First-principles data

crystal  space group  system  method  remark  result
La2PdAgGe2  #187  -  HISS  -  density of states within about 0.2 eV of the Fermi level 0.316 states/eV per atom
InAs  #129  -  LDA (VWN)  doubtful  density of states within about 0.2 eV of the Fermi level 0.256 states/eV per atom; mean Fermi velocity 4.359 10⁵ m/s
SrZnAgSn2  #119  cell parameters taken from SrMgAgSn2  WC  -  density of states within about 0.2 eV of the Fermi level 0.223 states/eV per atom
Sn2Ge5C  #35  +1.6% (100) biaxial strain  SOGGA  -  density of states within about 0.2 eV of the Fermi level 0.201 states/eV per atom; energy relative to the unstrained cell 3.977 meV/atom; mean in-plane stress, positive in tension 1.705 GPa
Y2RhAgAl4  Amm2  -  DFT (LDA)  -  density of states within about 0.2 eV of the Fermi level 0.489 states/eV per atom
Pd2Cu3In  #189  -  HISS  -  density of states within about 0.2 eV of the Fermi level 0.261 states/eV per atom
Nb2VMn3  P4/mmm  +3% biaxial strain in the (110) plane, other dimensions held  hybrid DFT (HSE06)  -  density of states within about 0.2 eV of the Fermi level 0.222 states/eV per atom; energy relative to the unstrained cell 39.22 meV/atom; mean in-plane stress, positive in tension 14.91 GPa
InZn2  #12  -  DFT-PBEsol  -  density of states within about 0.2 eV of the Fermi level 0.287 states/eV per atom
MgLa3Y2  #123  -1.5% [110] uniaxial strain  optB88-vdW  -  density of states within about 0.2 eV of the Fermi level 1.478 states/eV per atom; energy relative to the unstrained cell 0.588 meV/atom; uniaxial stress, positive in tension -0.360 GPa
NiAuPb2  #164  -3.6% (10-10) biaxial strain  DFT (r2SCAN)  -  density of states within about 0.2 eV of the Fermi level 0.494 states/eV per atom; mean Fermi velocity 7.767 10⁵ m/s; mean in-plane stress, positive in tension -4.284 GPa
AuZn5  #189  -  vdW-DF-C09  -  density of states within about 0.2 eV of the Fermi level 0.157 states/eV per atom
Ti4GaPb  #187  -  DFT-PBEsol  -  density of states within about 0.2 eV of the Fermi level 1.045 states/eV per atom; shear modulus (Hill average) 59.46 GPa; Young's modulus (Hill average) 153.6 GPa; elastic constant C11 211.4 GPa; elastic constant C12 112.9 GPa; elastic constant C13 55.53 GPa
Ag2CdPbSe2Te2  #42  -  DFT (r2SCAN)  -  density of states within about 0.2 eV of the Fermi level 0.252 states/eV per atom
HfZrNbTe6  #156  -1.6% (0001) biaxial strain  r2SCAN+rVV10  -  density of states within about 0.2 eV of the Fermi level 0.431 states/eV per atom; energy relative to the unstrained cell 4.655 meV/atom; mean in-plane stress, positive in tension -1.510 GPa
HfZr2  #191  -1.5% (0001) biaxial strain  AM05  -  density of states within about 0.2 eV of the Fermi level 0.715 states/eV per atom; mean Fermi velocity 4.150 10⁵ m/s; energy relative to the unstrained cell 7.855 meV/atom; mean in-plane stress, positive in tension -3.841 GPa
Ga4PSb3  #156  -  hybrid DFT (HSE06)  -  density of states within about 0.2 eV of the Fermi level 0.021 states/eV per atom